Calculated properties

FrNpSe2 in P6_3/mmc by r2SCAN+rVV10 → E_form -1.76 eV per atom
Mg2V3O8 in C2/m by r2SCAN+U → E_form -2.63 eV per atom
V6MnGa5 in Cmmm by DFT (r2SCAN) → E_form -0.29 eV per atom
HfCuAuAl in F-43m by DFT (r2SCAN) → E_form -0.42 eV per atom
La2Co2Cu in Immm by DFT (r2SCAN) → E_form -0.01 eV per atom
TaPd12Ga3 in P4/mmm by DFT (r2SCAN) → E_form -0.50 eV per atom
Fe2VSe3 in P21/m by r2SCAN+rVV10 → E_form -0.58 eV per atom
C9H12Cl2CuN4 in P-1 by r2SCAN+rVV10 → E_form -0.14 eV per atom
Cs2Zn3Se4 in Ibam by r2SCAN+rVV10 → E_form -1.11 eV per atom
ZnGa2Al4 in R-3m by DFT (r2SCAN) → E_form 0.07 eV per atom
Cd3AsI2Cl in Pm by r2SCAN+rVV10 → E_form -0.63 eV per atom
Fe4(P4O13)(PO4)(P2O7) in P-1 by r2SCAN+U → E_form -2.20 eV per atom
Zr3NiIr2ZnAl2 in Amm2 by DFT (r2SCAN) → E_form -0.82 eV per atom
Sc3Fe in Pnma by DFT (r2SCAN) → E_form 0.05 eV per atom
RhCu3 in C2/m by DFT (r2SCAN) → E_form 0.04 eV per atom
Ta5W3 in Cmmm by DFT (r2SCAN) → E_form -0.07 eV per atom